DFT results

Task: estimate the GGA-PBEsol result for Ga5AlN6 (Cm).
Answer: hole effective mass (harmonic mean over directions) 0.470 m₀

Q: What does GGA-PBE give for GeO8SiZr2 (#82) (uniaxial strain ε = -2.4% along [001]) (remark: doubtful)?
A: The hole effective mass (harmonic mean over directions) is 2.647 m₀.

Task: estimate the r²SCAN result for SrCaTi2O6 (P4/mmm) (on the lattice of SrCaHf2O6) (remark: doubtful).
Answer: hole effective mass (harmonic mean over directions) 1.319 m₀

Q: What does GGA-PBE give for Hg2Mg2SeTe3 (#25)?
A: The hole effective mass (harmonic mean over directions) is 0.140 m₀.

Q: What does DFT-LDA give for IF3 (iodine trifluoride) (#36)?
A: The hole effective mass (harmonic mean over directions) is 1.393 m₀.

Q: What does r²SCAN give for delafossite AgN2Ta ((11-20) biaxial strain, ε = -0.5%)?
A: The hole effective mass (harmonic mean over directions) is 0.347 m₀, the E_strain is 1.049 meV atom⁻¹ and the mean biaxial stress (tension positive) is -2.274 GPa.

Task: estimate the r2SCAN+SOC result for zirconium hafnium oxide (Zr3HfO8) (#123) (at 3 gigapascals).
Answer: hole effective mass (harmonic mean over directions) 0.718 m₀

Task: estimate the r²SCAN result for Sr2OBr2 (Cmmm) (remark: doubtful).
Answer: hole effective mass (harmonic mean over directions) 1.524 m₀

Q: What does GGA-PBEsol give for Br3Cl3Cs2Pb2 (#115) (+3% biaxial (001) strain at constant perpendicular cell length)?
A: The hole effective mass (harmonic mean over directions) is 0.221 m₀.

Q: What does GGA-PBE give for alpha-silver antimony sulfide (#15) (uniaxial strain ε = +0.75% along [001])?
A: The hole effective mass (harmonic mean over directions) is 1.035 m₀, the E_strain is 0.122 meV atom⁻¹ and the longitudinal stress in uniaxial tension (+) or compression (−) is 0.230 GPa.

Task: estimate the GGA-PBEsol result for Hf3SnO8 (Amm2).
Answer: hole effective mass (harmonic mean over directions) 1.458 m₀

Task: estimate the r²SCAN result for Cd4ClIP6 (#5) ((010) biaxial strain, ε = -1.6%).
Answer: hole effective mass (harmonic mean over directions) 0.494 m₀, E_strain 3.423 meV atom⁻¹ and mean biaxial stress (tension positive) -1.330 GPa

Task: estimate the GGA-PBEsol result for cesium gold sulfide (Cs4Au6S5) (#157) (at 1 gigapascals).
Answer: hole effective mass (harmonic mean over directions) 2.353 m₀

Task: estimate the rVV10 result for Ge2O5Sc2 (#164).
Answer: hole effective mass (harmonic mean over directions) 1.825 m₀

Q: What does GGA-PBE give for strontium hafnium titanium oxide (Sr2HfTiO6) (#87) (remark: doubtful)?
A: The hole effective mass (harmonic mean over directions) is 1.913 m₀.

Q: What does GGA-PBE give for KNaNbO6Ta (#146) (remark: doubtful)?
A: The hole effective mass (harmonic mean over directions) is 4.591 m₀.